DFT results

| Crystal | Space group | Functional | E_form [eV per atom] | observed |
|---|---|---|---|---|
| trigonal Zr3TcOs2 | P-3m1, no. 164 | r²SCAN | -0.59 | - |
| rhombohedral NiCo2TeO6 | R3, no. 146 | r2SCAN+U | -1.28 | - |
| cubic BeAlB | F-43m, no. 216 | r²SCAN | -0.10 | - |
| SrLaCuS3 | Pnma | HSE | -1.92 | - |
| trigonal Li7Zn5Ge3 | P3m1, no. 156 | r²SCAN | -0.28 | - |
| aluminogermanate sodalite Na4Al3Ge3O12I | - | r²SCAN | -2.37 | - |
| tetragonal PbCl6 | P4/mmm, no. 123 | r2SCAN+rVV10 | -0.62 | - |
| cubic CaMg2 | Fd-3m, no. 227 | r²SCAN | -0.13 | CaMg2 (Laves phase, P63/mmc): formation enthalpy -39.4 kJ/mol (298 K, acid solution calorimetry) |
| orthorhombic Tl3TaO4 | Imm2, no. 44 | r2SCAN+rVV10 | -1.77 | - |
| rhombohedral ordered Ga0.5Al0.5Se | R3m, no. 160 | r2SCAN+rVV10 | -0.75 | - |
| WReTe2 | P-6 | r2SCAN+rVV10 | -0.05 | - |
| cubic Ti3ZnO | Pm-3m, no. 221 | r²SCAN | -1.24 | - |
| rhombohedral Th2GeTe | R-3m, no. 166 | r²SCAN | -1.18 | - |
| tetragonal Mg6N2Te3 | I4/mmm, no. 139 | r²SCAN | -0.89 | - |
| orthorhombic Lu2SiO4(CN2) | Pnma, no. 62 | r²SCAN | -2.51 | - |
| tetragonal Li2Mg2In | I4/m, no. 87 | r²SCAN | -0.20 | - |
| tetragonal TiCo3 | I4/mmm, no. 139 | r²SCAN | -0.13 | - |
| hexagonal OsBe4Si | P-6m2, no. 187 | r²SCAN | -0.24 | - |
| layered LiCrO2 | R-3m | r2SCAN+U | -2.41 | - |
| Lu2RuTl | P4/mmm | r²SCAN | -0.51 | - |
| TlTe2 | P-3m1 | GGA-PBEsol | 0.01 | - |
| Sr7Ti9P4O16 | Amm2 | r²SCAN | -2.87 | - |
| tetragonal Li2Al2Si | I4_1/amd, no. 141 | r²SCAN | -0.15 | - |
| Lu2SnSe4 | Fd-3m | r2SCAN+rVV10 | -1.54 | - |